Computed values

compound & space group & functional & γ [mJ/(mol K²)] \\
\hline
SnAl$_{2}$GaLa$_{2}$ & No. 44 & PBEsol with the coupling to phonons & 7.19 \\
BaCdGe & P-6m2 & PBEsol with the coupling to phonons & 5.28 \\
TiSeS & No. 164 & PBEsol with the coupling to phonons & 2.43 \\
Mo$_{4}$SiP & No. 124 & PBEsol with the coupling to phonons & 16.05 \\
Pd$_{2}$BaP$_{4}$ & No. 139 & PBEsol with the coupling to phonons & 5.47 \\
HgAgMgLi & No. 216 & PBEsol with the coupling to phonons & 3.94 \\
LaH & No. 225 & PBEsol with the coupling to phonons & 2.35 \\
Zn$_{2}$Y & No. 74 & PBEsol with the coupling to phonons & 6.08 \\